Simulation summary

wurtzite Al0.75Sc0.25N with Ga on 8.33% of the cation sites, (0001) film at -3% biaxial strain, one quasi-random Al32Sc12Ga4N48 cell, single domain / LDA (remark: not checked against measurements) / elastic modulus C11 354 GPa / elastic modulus C12 179 GPa / elastic modulus C13 142 GPa / elastic modulus C33 325 GPa / elastic modulus C44 78 GPa
atomic I adsorbed on Si-terminated ZrSi2(021) (axes c < a < b) / optB88-vdW//rev-vdW-DF2 (remark: the same calculation in rev-vdW-DF2 missed its lab check on binding energies) / harmonic ΔG_ads at 200 °C, 10 Pa -1.98 eV / harmonic ΔG_ads at 300 °C, 10 Pa -1.77 eV / harmonic ΔG_ads at 400 °C, 10 Pa -1.57 eV
L12 VIr3 / PBEsol / a 3.794 Å; vs experiment: a = 3.812 Å (L1_2)
gaseous MoCl2(NMe2)⁺, triplet, cation of: dichloro(dimethylamido)molybdenum / r²SCAN-D4//ωB97X-D3(BJ) (remark: the singlet is spin-contaminated, so the true gap is probably about twice this) / ΔE_elec(singlet − triplet) 0.24 eV
In-Ga-Zn oxide (amorphous, 4:2:3 metal atomic ratio), O atom (bonded to 2 Ga and 1 Zn; 2.68 Å from the defect) at interstitial H (charge -1; as H on metal; nearest metals Ga at 1.8 Å, In at 1.8 Å, Zn at 2.5 Å, In at 2.8 Å and Ga at 2.8 Å) / HSE06 on r²SCAN geometries (remark: such values missed their lab check; a learned potential made the glass; usually not the lowest form at this charge) / NQCC C_Q for ¹⁷O 6.00 MHz
S substituting for Cu at the metastable form of the Σ5 (310)[001] symmetric tilt grain boundary in θ-CuAl2, substituting on the most open Cu site, one solute atom per 0.91 nm² / r2SCAN (remark: not checked against measurements; the solute relaxes over 1 Å off that site) / E_seg relative to a substitutional site in bulk CuAl2 (negative if bound) -1.47 eV
Mg segregated at the Σ9 (221)[1-10] symmetric tilt grain boundary in bcc Mo, on a Mo site at a distance of 0.8 Å from the grain boundary plane, 1 solute atom per 0.89 nm² of boundary / r2SCAN (remark: this method missed its lab check) / dopant or impurity segregation energy, bulk Mo substitutional site as zero (negative if trapped) -0.12 eV
isolated neutral Mg–Ca atom pair, lowest unrestricted SCF solution located / scalar-relativistic LDA (remark: unlike r2SCAN's) / net number of unpaired spins at a separation of 0.125 Å 0.00 / net number of unpaired spins at a separation of 0.15 Å 0.00 / net number of unpaired spins at a separation of 0.8 Å 2 / net number of unpaired spins at a separation of 0.9 Å 2 / net number of unpaired spins at a separation of 1 Å 2 / net number of unpaired spins at a separation of 2.2 Å 2
gaseous CF4, name: carbon tetrafluoride / B2GP-PLYP-D3(BJ)//ωB97X-D3(BJ) / IE_v 15.97 eV
the reaction CH2NH2* → CH2NH* + H* on W(110) / optB88-vdW//rev-vdW-DF2 (remark: not checked against measurements) / energy change of the surface reaction, each species adsorbed on its own -0.85 eV
an isolated pair of neutral Te and Ba atoms, lowest electronic state found, relative to the separate atoms / scalar-relativistic LDA (remark: not checked against measurements) / interatomic potential energy U(r) at r = 0.35 Å 10279.6 eV / interatomic potential energy U(r) at r = 0.4 Å 7160.1 eV / interatomic potential energy U(r) at r = 0.45 Å 5125.1 eV / interatomic potential energy U(r) at r = 0.5 Å 3755.9 eV / interatomic potential energy U(r) at r = 0.6 Å 2064.9 eV / interatomic potential energy U(r) at r = 0.7 Å 1239.9 eV
amorphous SiO2 with 4.1 Si-CH3 per nm², methoxo(methyl)bis(methylcyclopentadienyl)hafnium adsorbed, 1.45 nm² cell, gas at 10 Pa / transition-state theory on rev-vdW-DF2//r²SCAN+rVV10 (remark: not checked against measurements; one patch of a glass that a learned potential made; the slab may have a lower form) / log10 of the equilibrium fractional coverage by the intact molecule at 250 °C, ignoring reactions -9.0
amorphous HfO2 with 6.7 F per nm², reaction Hf* + 4 F* + 2 HNMe2(g) → Hf vacancy + HfF2(NMe2)2(g) + 2 HF(g) at a top Hf atom (originally bonded to 5 F and 1 O), 1.19 nm² cell / rev-vdW-DF2//r²SCAN+rVV10 (remark: r2SCAN+rVV10 missed its lab check on which materials etch; one patch of a glass that a learned potential made; the surface is metastable, as it has a lower form) / overall reaction energy per atom removed 5.57 eV
dissociation of adsorbed MoO2Br into MoOBr* and O* on Si-terminated t-MoSi2(112) (tetragonal) / rev-vdW-DF2 / transition-state Mo–O bond length for the bond being broken 2.23 Å / transition-state imaginary-mode wavenumber with immobile slab atoms, sign dropped 164 cm^-1 / net charge on the adsorbate at the saddle point (Bader partitioning) -2.52 e / zero-point energy contribution to the forward activation barrier -0.03 eV
strained Si0.75Ge0.25(001)-(2×1):H, lattice-matched in plane to Si (−1.0%), with the reaction site excluded from the H coverage, reaction Ge2H6(g) → GeH3* + GeH3* (dissociative adsorption; GeH3 goes to the Ge atom and GeH3 to the Si atom) at the two atoms of one dimer (bare Si and bare Ge), lateral cell area of 2.36 nm² / r²SCAN+rVV10 (remark: this method missed its lab check on barriers; one random arrangement of the alloy; other bonds change too; the product isn't quite the equation's) / reverse barrier 1.27 eV
In-Ga-Zn oxide (amorphous, 2:3:1 metal atomic ratio), Ga atom (bonded to 4 O at 1.80 to 1.95 Å), defect-free, melt-quenched sample 1 / LAK on r²SCAN geometries (remark: such values missed their lab check; a learned potential made the glass) / ⁷¹Ga quadrupolar coupling constant C_Q 20.3 MHz
diamond cubic Si in Fd-3m, interstitial Au, net spin 1 μB at charge 0 and 0 μB at charge -1, in a metastable form at charge -1 / DD-r²SCAN (remark: one charge is never the lowest (negative U)) / (0/-) acceptor level above the valence band 1.07 eV / (0/-) acceptor level below the conduction band 0.08 eV
gaseous RuCpH(CO)2, name: dicarbonyl(cyclopentadienyl)hydridoruthenium / binary-encounter-Bethe (BEB) theory on Hartree-Fock orbitals with an ωB97M-V threshold (remark: not checked against measurements; Hartree-Fock's electronic state may differ from DFT's) / peak electron-impact TICS 20.4 Å² / electron energy at the peak of the ionisation cross section 82 eV
thermal RhAl ALD (starting surface: Al/Rh-terminated RhAl(110), precursor order: RhCl3, AlH3(N(CH3)3)), doses: 10 Pa for 2 s then 100 Pa for 10 s, with 5 s purges / a mean-field microkinetic model on optB88-vdW//rev-vdW-DF2 (worse than guessing on published processes) (remark: this model missed its lab check; growth from the precursor alone may be false; saturation is unsure, as dense layers rebuild the surface; growth, off the film's composition, with solid C favoured; the amount may depend on the film's assumed reach; the co-reactant alone keeps depositing its own metal; the cycles swing, perhaps falsely, and their mean is taken) / net GPC (Al, 100 °C) 12 atoms/nm² / net GPC (Rh, 100 °C) 1.7 atoms/nm²
the gas-phase ion-pair formation e⁻ + Ir(O)H → IrH⁺ + O⁻ + e⁻ / B2GP-PLYP-D3(BJ)//ωB97X-D3(BJ) (remark: not checked against measurements) / thermochemical threshold at 0 K 12.29 eV
S-covered Ni(111) at a coverage of 19.2 S atoms/nm², starting from the clean surface, reaction 1/2 S2(g) → S(surface), A = 0.62 nm² per surface cell / r²SCAN+rVV10 (remark: this method missed its lab check; a rebuilt layer, which a real surface needn't reach; its electronic state is in doubt) / coverage-averaged reaction energy, 0 → this coverage -1.90 eV / average ΔE of reaction over the coverage range from 14.4 per nm² to the present coverage -1.60 eV
(10-11)[1-210] symmetric tilt grain boundary in AlB2-type TiB2 / RPBE (remark: not checked against measurements) / work of separation of the interface 3.01 J/m2
rutile-based superlattice of TiO2 and GeO2 layered parallel to the (001) plane, 1:3 cation layers per repeat, no external stress / r²SCAN+rVV10 (remark: not checked against measurements) / relative energy vs. 0.25 rutile TiO2 + 0.75 rutile GeO2 76.8 meV per formula unit
tetragonal Ta2Co in I4/mcm, structure optimized with r2SCAN / PBEsol / ballistic-limit conductance per cross-sectional area, current crossing the (001) plane 0.599 ×10¹⁵ S/m² / ballistic-limit conductance per cross-sectional area, current crossing the (100) plane 0.593 ×10¹⁵ S/m² / ballistic-limit conductance per cross-sectional area, current crossing the (110) plane 0.593 ×10¹⁵ S/m² / ballistic-limit conductance per cross-sectional area, current crossing the (101) plane 0.604 ×10¹⁵ S/m² / ballistic-limit conductance per cross-sectional area, current crossing the (111) plane 0.616 ×10¹⁵ S/m²
gas-phase reaction GaH2(OtBu) → GaH(OtBu) + H / ωB97M(2)//PBE0-D3(BJ) (remark: not checked against measurements) / BDE at 298 K 331.3 kJ/mol
Magnéli phase tetratitanium heptoxide / optB88-vdW//rev-vdW-DF2 (remark: not checked against measurements; open d shells are described poorly without a U) / ΔfH at T = 298 K, harmonic, referenced to Ti(s) + O2(g) at p(O2) = 1 bar -3.249 eV atom⁻¹
otherwise H-saturated Si(001)(2×1) containing rebonded SB steps, reaction GeH4(g) → GeH3* + H* (dissociative adsorption) at two neighbouring rebonded atoms at a step's foot (bare Ge and bare Ge), lateral cell area of 4.73 nm² / r²SCAN+rVV10 (remark: not checked against measurements) / adsorption energy before reaction (negative if bound) -0.29 eV / product energy referenced to the separated reactants -2.11 eV
wurtzite BeO in P63mc, Si on Be's site, charge +2, no free-carrier scattering, 1e20 defects/cm³ / r²SCAN + T-matrix and Boltzmann transport (remark: this method missed its lab check on dopants that give free carriers; the defect's scattering is probably a little low) / mode-averaged phonon-defect scattering rate at 3 THz with only the interatomic force constants (IFCs) perturbed 0.12 ns⁻¹ / mode-averaged phonon-defect scattering rate at 4 THz with only the interatomic force constants (IFCs) perturbed 0.42 ns⁻¹ / mode-averaged phonon-defect scattering rate at 6 THz with only the interatomic force constants (IFCs) perturbed 2.4 ns⁻¹ / mode-averaged phonon-defect scattering rate at 8 THz with only the interatomic force constants (IFCs) perturbed 8.5 ns⁻¹ / mode-averaged phonon-defect scattering rate at 12 THz with only the interatomic force constants (IFCs) perturbed 62 ns⁻¹ / mode-averaged phonon-defect scattering rate at 16 THz with only the interatomic force constants (IFCs) perturbed 170 ns⁻¹
Co/Si-terminated CoSi(100) with one Co atom 0.9 Å below the surface replaced by Cu / rev-vdW-DF2 (remark: this method missed its lab check on pure metals) / ΔE_seg (this site minus the equivalent site at 4.3 Å depth) -0.39 eV
Hf0.5Zr0.5O2 (polar orthorhombic Pca2₁) doped with Sb on 6.25% of the cation sublattice and charge-balanced by vacancies on 1.56% of O sites, stress-free, Hf15Zr15Sb2O63 SQS supercell, one configuration / LDA (remark: not checked against measurements) / direction-averaged optical permittivity 5.49
S at the Σ3 (112)[1-10] symmetric tilt grain boundary in fcc Cu, 1.6 solute atoms per nm² / PBEsol (remark: the same calculation in r2SCAN missed its lab check) / impurity segregation energy at its preferred segregation site, relative to its preferred site in bulk copper (negative if bound) -0.41 eV
planar-constrained hexagonal h-GaN with 41.7% of the cations replaced by Sc, in-plane cell vectors of the wurtzite phase's (0001) plane scaled by -2% biaxial strain, one special quasi-random Ga28Sc20N48 cell / HSE06 on r²SCAN+rVV10 geometries (remark: not checked against measurements) / ΔEv (Ev minus that of the wurtzite film, anion-referenced) 0.87 eV / ΔEc (conduction-band edge minus that of the wurtzite film, anion-referenced) 0.13 eV